Computed values

[optB88-vdW on rev-vdW-DF2 geometries] pristine NiAl(110), ordered monolayer of the thiol C6HF5S (R-SH → RS* + ½ H2, R = pentafluorophenyl), surface density 2.89 molecules per nm², 1 in each cell (remark: not checked against measurements): reaction energy per molecule relative to the uncoated surface and gas-phase molecules (negative = favorable) = -1.47 eV
[BEEF-vdW on rev-vdW-DF2 geometries] bare Cu(110) substrate, ordered monolayer of the phosphonic acid C10H6F17O3P (R-PO(OH)2 → RPO3H* + ½ H2, R = 1H,1H,2H,2H-perfluorodecyl), surface density 3.19 molecules per nm², 2 in each cell (remark: not checked against measurements; a thicker slab binds a little more weakly): reaction energy per molecule relative to the uncoated surface and gas-phase molecules (negative = favorable) = -2.31 eV
[optB88-vdW on rev-vdW-DF2 geometries] bare Ta(110), ordered monolayer of the phosphonic acid C10H6F17O3P (R-PO(OH)2 → RPO3* + H2, R = 1H,1H,2H,2H-perfluorodecyl), 3.72 molecules per nm², 2 per cell (remark: not checked against measurements): reaction energy per molecule relative to the uncoated surface and gas-phase molecules (negative = favorable) = -5.22 eV
[r2SCAN+rVV10 on rev-vdW-DF2 geometries] bare TiN(100), ordered monolayer of the carboxylic acid C8H8O2 (R-COOH → RCOO* + ½ H2, R = benzyl), 3.74 molecules per nm², 1 per cell (remark: not checked against measurements): reaction energy per molecule relative to the uncoated surface and gas-phase molecules (negative = favorable) = -2.91 eV, Φ_bare = 2.79 eV
[rev-vdW-DF2] clean β-Ga2O3 (010) surface, ordered monolayer of C6H6O (R-OH → RO* + H*, R = phenyl, H* on a surface anion), surface density 4.37 molecules per nm², 3 in each cell (remark: not checked against measurements; the uncoated surface has a lower, rebuilt form): reaction energy per molecule relative to the uncoated surface and gas-phase molecules (negative = favorable) = -2.06 eV, monolayer formation energy per unit area from the uncoated surface and the gas (negative if favourable) = -9.0 eV/nm²
[BEEF-vdW on rev-vdW-DF2 geometries] pristine (1-102) face of the α polymorph of Al2O3, ordered monolayer of the carboxylic acid C11H5F17O2 (R-COOH → RCOO* + H*, R = 1H,1H,2H,2H-perfluorodecyl, H* on a surface anion), surface density 3.08 molecules per nm², 3 in each cell (remark: not checked against measurements): reaction energy per molecule relative to the uncoated surface and gas-phase molecules (negative = favorable) = -3.43 eV
[optB88-vdW on rev-vdW-DF2 geometries] clean hexagonal La2O3(0001) slab, ordered monolayer of the sulfonic acid C12H26O3S (R-SO3H → RSO3* + H*, R = dodecyl, H* on a surface anion), surface density 3.74 molecules per nm², 2 in each cell (remark: not checked against measurements; includes a rearrangement of the surface): reaction energy per molecule relative to the uncoated surface and gas-phase molecules (negative = favorable) = -4.26 eV
[BEEF-vdW on rev-vdW-DF2 geometries] bare AlN(10-10), ordered monolayer of the phosphonic acid C7H9O3P (R-PO(OH)2 → RPO3H* + H*, R = benzyl, H* on a surface anion), 3.24 molecules per nm², 1 per cell (remark: not checked against measurements; protons moved, so the layer isn't quite the equation's product): reaction energy per molecule relative to the uncoated surface and gas-phase molecules (negative = favorable) = -6.51 eV
[optB88-vdW on rev-vdW-DF2 geometries] bare Ir(111) substrate, ordered monolayer of the carboxylic acid C12H24O2 (R-COOH → RCOO* + ½ H2, R = undecyl), surface density 4.49 molecules per nm², 2 in each cell (remark: not checked against measurements; a thicker slab probably binds a little more strongly): reaction energy per molecule relative to the uncoated surface and gas-phase molecules (negative = favorable) = -2.11 eV
[r2SCAN+rVV10 on rev-vdW-DF2 geometries] bare Pt(111), ordered monolayer of the amine C10H6F17N (R-NH2 → RNH2*, R = 1H,1H,2H,2H-perfluorodecyl), 3 molecules per nm², 1 per cell (remark: not checked against measurements): reaction energy per molecule relative to the uncoated surface and gas-phase molecules (negative = favorable) = -2.29 eV, Φ_bare = 5.84 eV
[BEEF-vdW on rev-vdW-DF2 geometries] hydroxylated monoclinic HfO2(-111), with 2.3 terminal OH and 2.3 bridging OH per nm², ordered monolayer of the silanetriol C8H20O3Si (O-H* + R-Si(OH)3 → O-Si(OH)2R* + H2O, R = octyl), 2.29 molecules per nm², 1 per cell (remark: not checked against measurements; the silanes aren't cross-linked; protons moved, so the layer isn't quite the equation's product; includes a rearrangement of the surface): reaction energy per molecule relative to the uncoated surface and gas-phase molecules (negative = favorable) = -1.65 eV
[rev-vdW-DF2] bare Rh(111) substrate, ordered monolayer of the amine C12H27N (R-NH2 → RNH2*, R = dodecyl), surface density 4.02 molecules per nm², 1 in each cell (remark: not checked against measurements): reaction energy per molecule relative to the uncoated surface and gas-phase molecules (negative = favorable) = -2.07 eV, monolayer formation energy per unit area from the uncoated surface and the gas (negative if favourable) = -8.3 eV/nm², Φ_bare = 5.47 eV
[rev-vdW-DF2] pristine GaN(10-10), ordered monolayer of the alcohol C8H18O (R-OH → RO* + H*, R = octyl, H* on a surface anion), surface density 3.04 molecules per nm², 1 in each cell (remark: not checked against measurements): reaction energy per molecule relative to the uncoated surface and gas-phase molecules (negative = favorable) = -3.02 eV, monolayer formation energy per unit area from the uncoated surface and the gas (negative if favourable) = -9.2 eV/nm²
[r2SCAN+rVV10 on rev-vdW-DF2 geometries] Si(111), with one OH on each top Si atom, ordered monolayer of the aminosilane C10H17NSi (O-H* + R-SiMe2(NMe2) → O-SiMe2R* + HNMe2, R = phenyl), surface density 2.23 molecules per nm², 2 in each cell (remark: not checked against measurements): reaction energy per molecule relative to the uncoated surface and gas-phase molecules (negative = favorable) = -1.04 eV
[BEEF-vdW on rev-vdW-DF2 geometries] bare monoclinic WO3(001), ordered monolayer of the phosphonic acid C7H9O3P (R-PO(OH)2 → RPO3H* + H*, R = benzyl, H* on a surface anion), 1.84 molecules per nm², 1 per cell (remark: not checked against measurements; protons moved, so the layer isn't quite the equation's product): reaction energy per molecule relative to the uncoated surface and gas-phase molecules (negative = favorable) = -1.67 eV
[rev-vdW-DF2] bare wurtzite ZnO(10-10), ordered monolayer of the phosphonic acid C6H2F5O3P (R-PO(OH)2 → RPO3H* + H*, R = pentafluorophenyl, H* on a surface anion), 2.98 molecules per nm², 1 per cell (remark: not checked against measurements): reaction energy per molecule relative to the uncoated surface and gas-phase molecules (negative = favorable) = -3.56 eV, monolayer formation energy per unit area from the uncoated surface and the gas (negative if favourable) = -10.6 eV/nm²
[optB88-vdW on rev-vdW-DF2 geometries] pristine RuO2(110), ordered monolayer of the thiol C18H38S (R-SH → RS* + H*, R = octadecyl, H* on a surface anion), surface density 5.1 molecules per nm², 2 in each cell (remark: not checked against measurements; r2SCAN+rVV10's magnetism here may be an artefact; without spin, though the layer may be magnetic): reaction energy per molecule relative to the uncoated surface and gas-phase molecules (negative = favorable) = -3.84 eV
[optB88-vdW on rev-vdW-DF2 geometries] bare Ag(111) substrate, ordered monolayer of the alcohol C8H18O (R-OH → RO* + ½ H2, R = octyl), surface density 3.97 molecules per nm², 2 in each cell (remark: not checked against measurements): reaction energy per molecule relative to the uncoated surface and gas-phase molecules (negative = favorable) = -0.66 eV
[optB88-vdW on rev-vdW-DF2 geometries] bare WC(0001), ending in W, ordered monolayer of the phosphonic acid C4H11O3P (R-PO(OH)2 → RPO3H* + ½ H2, R = butyl), surface density 4.55 molecules per nm², 1 in each cell (remark: not checked against measurements): reaction energy per molecule relative to the uncoated surface and gas-phase molecules (negative = favorable) = -3.41 eV
[BEEF-vdW on rev-vdW-DF2 geometries] pristine (110) surface of rutile GeO2, ordered monolayer of the amine C18H39N (R-NH2 → RNH2*, R = octadecyl), surface density 4.2 molecules per nm², 3 in each cell (remark: not checked against measurements; sensitive to the slab's thickness; not every molecule is bonded to the surface): reaction energy per molecule relative to the uncoated surface and gas-phase molecules (negative = favorable) = -2.25 eV
[BEEF-vdW on rev-vdW-DF2 geometries] bare Au(111) substrate, ordered monolayer of the phosphonic acid C6H2F5O3P (R-PO(OH)2 → RPO3H* + ½ H2, R = pentafluorophenyl), surface density 2.75 molecules per nm², 1 in each cell (remark: not checked against measurements; without the herringbone reconstruction): reaction energy per molecule relative to the uncoated surface and gas-phase molecules (negative = favorable) = -0.23 eV, Φ_bare = 5.37 eV
[r2SCAN+rVV10 on rev-vdW-DF2 geometries] bare Ni(111), ordered monolayer of the alcohol C8H18O (R-OH → RO* + ½ H2, R = octyl), 5.5 molecules per nm², 2 per cell (remark: not checked against measurements): reaction energy per molecule relative to the uncoated surface and gas-phase molecules (negative = favorable) = -1.40 eV, Φ_bare = 5.02 eV
[r2SCAN+rVV10 on rev-vdW-DF2 geometries] bare Al(111) substrate, ordered monolayer of the carboxylic acid C13H26O2 (R-COOH → RCOO* + ½ H2, R = dodecyl), surface density 4.84 molecules per nm², 1 in each cell (remark: not checked against measurements; a thicker slab binds a little more weakly): reaction energy per molecule relative to the uncoated surface and gas-phase molecules (negative = favorable) = -2.73 eV
[BEEF-vdW on rev-vdW-DF2 geometries] bare RuAl(110), ordered monolayer of the alkyne C12H5F17 (R-C≡CH → RCC* + ½ H2, R = 1H,1H,2H,2H-perfluorodecyl), 2.28 molecules per nm², 2 per cell (remark: not checked against measurements; r2SCAN+rVV10's magnetism here may be an artefact): reaction energy per molecule relative to the uncoated surface and gas-phase molecules (negative = favorable) = -2.45 eV, Φ_bare = 4.92 eV
[r2SCAN+rVV10 on rev-vdW-DF2 geometries] clean β-Mo2N (001) surface, ordered monolayer of the amine C8H19N (R-NH2 → RNH2*, R = octyl), surface density 3.69 molecules per nm², 2 in each cell (remark: not checked against measurements; r2SCAN+rVV10's magnetism here may be an artefact; the uncoated surface has a lower, rebuilt form): reaction energy per molecule relative to the uncoated surface and gas-phase molecules (negative = favorable) = -1.85 eV
[optB88-vdW on rev-vdW-DF2 geometries] clean (-111) surface of monoclinic ZrO2, ordered monolayer of the thiol C7H8S (R-SH → RS* + H*, R = benzyl, H* on a surface anion), surface density 2.25 molecules per nm², 1 in each cell (remark: not checked against measurements): reaction energy per molecule relative to the uncoated surface and gas-phase molecules (negative = favorable) = -2.08 eV
[BEEF-vdW on rev-vdW-DF2 geometries] bare θ-TaN(0001), Ta termination, ordered monolayer of the carboxylic acid C11H5F17O2 (R-COOH → RCOO* + ½ H2, R = 1H,1H,2H,2H-perfluorodecyl), surface density 3.84 molecules per nm², 2 in each cell (remark: not checked against measurements; the uncoated surface has a lower, rebuilt form; a carboxylate has bent over, and binds through its carbon too): reaction energy per molecule relative to the uncoated surface and gas-phase molecules (negative = favorable) = -3.29 eV
[r2SCAN+rVV10 on rev-vdW-DF2 geometries] pristine MgO(100), ordered monolayer of the amine C6H7N (R-NH2 → RNH2*, R = phenyl), surface density 4.55 molecules per nm², 2 in each cell (remark: not checked against measurements; not every molecule is bonded to the surface): reaction energy per molecule relative to the uncoated surface and gas-phase molecules (negative = favorable) = -0.99 eV
[BEEF-vdW on rev-vdW-DF2 geometries] bare tetragonal SrTiO3(001), TiO2-ended, ordered monolayer of the phosphonic acid C4H11O3P (R-PO(OH)2 → RPO3H* + H*, R = butyl, H* on a surface anion), surface density 2.2 molecules per nm², 2 in each cell (remark: not checked against measurements): reaction energy per molecule relative to the uncoated surface and gas-phase molecules (negative = favorable) = -2.94 eV